CrNb2Ta3C6 (#156) was studied in PET-OMat-S (machine-learned potential), where its C44 equals 195.4 GPa, its VRH Poisson's ratio equals 0.247, its polycrystalline P-wave velocity equals 6.773 km s⁻¹, its transverse sound velocity v_t of the polycrystalline aggregate equals 3.925 km s⁻¹ and its Debye characteristic temperature from elastic data equals 584.8 K.
Within r²SCAN+rVV10, Co2CaO3 (#65) (remark: doubtful: it includes the strain energy of another functional's geometry) is found to have an enthalpy of formation of -1.7 eV atom⁻¹.
Pt4Co3Fe2 (#12) was studied in PBEsol, where its total magnetic moment per atom equals 1.4 μB/atom.
FeMn5 (#38) was studied in r²SCAN+rVV10, where its mean density of states in a window of roughly ±0.2 eV centred on E_F equals 1.178 states/eV per atom.
ZnFe2RuC (#123) was studied in PBEsol+DMFT, where its largest persistent d-electron local moment in the paramagnet equals 1.383 μB, its maximum instantaneous local moment of a d shell equals 2.084 μB and its mass enhancement factor equals 3.606.
Within PBEsol, GaAlCu3NiHf2 (#156) (ε_biax = +2.25% in the (0001) plane) is found to have a volume per atom of 15 A^3/atom.
AgCuAs2O4 (#1) was studied in HSE06, where its theoretical E_g (direct) equals 3.494 eV.
C2H4N2Te2 (#14) was studied in r²SCAN+D3(BJ), where its theoretical E_g (direct) equals 1.253 eV.
CsIF2 (#166) was studied in PBEsol, where its harmonic mean of the directional hole effective masses equals 1.894 m_e, its C11 equals 18.52 GPa, its C12 equals 10.78 GPa, its C13 equals 10.97 GPa and its C33 equals 15.56 GPa.
Within HSE06, α-WO3 (#129) (strained +6.75% in shear between [100] and [001]) is found to have a theoretical band gap of 1.7 eV. In the lab, unstrained WO3 (γ, monoclinic I) shows a band gap of 2.6 eV (298 K).
ordered Cd0.5Zn0.5Se0.75Te0.25 (#5) was studied in mBEEF, where its harmonic mean of the directional hole effective masses equals 0.280 m_e.
MoVF6 (#148) was studied in r²SCAN, where its enthalpy of formation equals -2.9 eV atom⁻¹.